Simulation summary

ZrTe₅ [Cmcm], uniaxial strain ε = +3% along [100] by PET-OMat-S+D3(BJ) (machine-learned potential) => volume 32.6 Å³ per atom
ScAlSb₂ [R3m] by DFT-PBEsol (remark: doubtful: it includes the strain energy of another functional's geometry) => formation energy per atom -0.20 eV per atom
PdNi₂ [Immm], ↑↓↑↓ spin stacking of (010) planes by DFT-PBE => volume 12.4 Å³ per atom
rock-salt RbI [Fm-3m] by revPBE => calculated direct gap Eg,dir 3.880 eV [observed: band gap = 6.1 eV (rocksalt)]
KMgBi [P4/nmm], under +0.75% shear between [100] and [001] by DFT-PBE => min. optical phonon freq. at Γ (imag. as negative) 52.55 cm^-1
Cd₂ZnF₆ [Immm], at 6 gigapascals by GLLB-SC (remark: doubtful) => directional harmonic mean hole mass ⟨1/mh*⟩⁻¹ 3.243 m0
ordered Sn₀.₅Ge₀.₅Se₀.₇₅Te₀.₂₅ [Pm] by DFT-HSE06 => calculated direct gap Eg,dir 0.979 eV
AgInAsCl [P3m1], -2% (0001) biaxial strain by HSE06@PBE => calculated E_gap 0.97 eV
PtIrNiAl [R3m] by SevenNet-l3i5 (machine-learned potential) => C11 290.0 GPa, C12 281.6 GPa, C13 158.2 GPa, C33 262.4 GPa, C44 6.08 GPa
TiVMoN₃ [P3m1], at 6 gigapascals by PBE+SOC => N(E) within ~0.2 eV of EF 0.519 states/eV per atom
ZrSnS4, sheet by DFT-PBE => calculated direct gap Eg,dir 0.859 eV
NaGd₃GeS₇ [P6₃] by PBE+U => magnetization M 1.75 Bohr magnetons per atom
spinel CdGa₂O₄ [Fd3̄m] by DFT-PBE => mass density 6.291 g/cc, nearest-neighbor distance averaged over all atoms 2.057 angstrom, cell length a 8.737 angstrom, ⟨d⟩ from the Cd site to its 4 NNs 2.163 angstrom [observed: density = 6.62 g/cm³ (spinel, X-ray density), a = 8.57 Å (spinel)]
MgSiF6 [P4/mmm] by DFT-r2SCAN => calculated E_gap 2.29 eV
PdAu [R-3m], +2.4% biaxial strain in the (0001) plane, other dimensions held by DFT-PBEsol => min. optical phonon freq. at Γ (imag. as negative) 81.88 cm^-1
ordered AlP₀.₆As₀.₄ [R3m] by DFT (LDA) => directional harmonic mean hole mass ⟨1/mh*⟩⁻¹ 0.302 m0
FeNi₂Pt [Pmmm] by PET-OMat-S (machine-learned potential) => formation energy per atom -0.11 eV per atom
Nb₃Mo₃Co₇ [R3m] by DFT (LDA) => volume 12.4 Å³ per atom
GeSiN₂O [Cm] by DFT-PBE => cell length a 10.27 angstrom, lattice parameter b 3.006 angstrom, lattice parameter c 4.822 angstrom, mass density 3.637 g/cc, nearest-neighbor distance averaged over all atoms 1.712 angstrom, angle between the a and c axes of the conventional cell 117.4 °
ordered In₀.₅Al₀.₅P₀.₅Sb₀.₅ [Pmm2], at 1.5 gigapascals by revTPSS => N(E) within ~0.2 eV of EF 0.359 states/eV per atom, mean Fermi velocity ⟨vF⟩ 9.535 10⁵ m/s
MgZnCl4 [P-4m2], -2% uniaxial strain along [110] by r2SCAN+D3(BJ) => calculated E_gap 4.84 eV
CsYF₄ [R3̄m] by DFT-PBEsol => volume 18.0 Å³ per atom
rock-salt TiC [Fm-3m] by DFT (LDA) => N(E) within ~0.2 eV of EF 0.149 states/eV per atom, mean Fermi velocity ⟨vF⟩ 5.525 10⁵ m/s
Zn₃Se₂Te [Imm2] by DFT (LDA) => min. optical phonon freq. at Γ (imag. as negative) 58.83 cm^-1